Calculations on Cd at the Pd position in PtPdSi₂ (P2₁/m) (under -3% of biaxial strain in the (010) plane (on the ordered crystal's own axes), 1 in 8) with SevenNet-0 (machine-learned potential) yield a substitution energy of 2.1 eV.

With DFT-PBEsol, we obtain for As at the Se position in GeSb₂Se₂Te₂ (R3̄m) (1 in 8) a substitution energy of 0.7 eV.

Calculations on Ga at the Si position (site 4 of 5) in SnSi₅Ge₆ (Pm) (1 in 10) with MACE-MPA-0 (machine-learned potential) yield a substitution energy of 0.0 eV.

With DFT-PBEsol, we obtain for Zn at the Al position (site 1 of 3) in MoAl₅ (P6₃22) (1 in 30) a substitution energy of 0.3 eV.

Calculations on F at the O position in rutile PbO₂ (1 in 16) with DFT-PBE yield a substitution energy of -2.3 eV.

With DFT (LDA), we obtain for Pb substituting for Bi in GeBi2Te4 (R-3m) (1 in 8) (remark: doubtful: it includes the strain energy of another functional's geometry) a substitution energy of 0.0 eV.

Calculations on P at the Si position (site 1 of 15) in GeSi₁₅ (P3m1) (1 in 45) with PET-OMat-S (machine-learned potential) yield a substitution energy of 0.2 eV.

Calculations on Fe at the Pt position (site 3 of 3) in Pt₄SSe₇ (Pm) (1 in 8) with r²SCAN+rVV10 yield a substitution energy of 0.9 eV.

With SCAN, we obtain for Ga at the Ge position in GeSi₂N₄ (Cc) (1 in 4) (remark: doubtful: it includes the strain energy of another functional's geometry) a substitution energy of 0.8 eV.

Calculations on Sn at the In position in InAs (Pa3̄) (1 in 16) with r²SCAN+D3(BJ)+SOC (remark: doubtful: it includes the strain energy of another functional's geometry) yield a substitution energy of 0.9 eV.

With PET-OMat-S (machine-learned potential), we obtain for Ta at the W position in W₂MoSi₆ (C222) (1 in 8) a substitution energy of -0.6 eV.

With DFT-r2SCAN, we obtain for Sc at the Ta position in TaW₂Si₆ (C2/m) (1 in 5) a substitution energy of 0.8 eV.